Mg13Zn5Te6O36 (P1)
functional: r²SCAN
largest principal effective mass of holes: 40.88 m_e
splitting between the top two valence bands at the VBM: 0.19 eV
minimum CB to CB+1 separation ΔE_min around the CBM: 0.91 eV
minimum energy spacing between the highest and second-highest valence bands near the band edge: 0.06 eV
energy of the lowest opposite-spin conduction state above the conduction band minimum: 0.00 eV
magnitude of the exchange splitting of the valence band edge: 0.00 eV

iron ruthenium phosphide FeRuP8 (C2)
functional: r²SCAN
largest principal effective mass of holes: 1.837 m_e
splitting between the top two valence bands at the VBM: 0.71 eV
complexity factor N_v*K* for electrons: 1.6

AsTeI (P3m1)
functional: r2SCAN+rVV10
largest principal effective mass of holes: 0.96 m_e
hole density-of-states effective mass: 3.18 m_e
splitting between the top two valence bands at the VBM: 0.73 eV
minimum energy spacing between the highest and second-highest valence bands near the band edge: 0.59 eV

β-bismuth monoiodide
functional: r2SCAN+rVV10
largest principal effective mass of holes: 10.49 m_e
splitting between the top two valence bands at the VBM: 0.50 eV
minimum CB to CB+1 separation ΔE_min around the CBM: 0.33 eV
minimum energy spacing between the highest and second-highest valence bands near the band edge: 0.31 eV
larger of the average electron and hole effective masses: 0.78 m_e

monoclinic sodium antimony disulfide (C2/c)
functional: r²SCAN
largest principal effective mass of holes: 0.87 m_e
splitting between the top two valence bands at the VBM: 0.86 eV
minimum CB to CB+1 separation ΔE_min around the CBM: 0.00 eV
minimum energy spacing between the highest and second-highest valence bands near the band edge: 0.79 eV
r2SCAN max(m_e*, m_h*) over all directions: 4.13 m_e

CdAlSbSe (Pmn21)
functional: r2SCAN+rVV10
remark: or more
largest principal effective mass of holes: 50 m_e

indium oxyiodide (Cmcm)
functional: r²SCAN
remark: or more
largest principal effective mass of holes: 50 m_e

MgIn2Se4 (R-3m)
functional: a calculation of effective masses (r2SCAN on HSE06+D3's structure, without spin-orbit coupling)
remark: or more
largest principal effective mass of holes: 50 m_e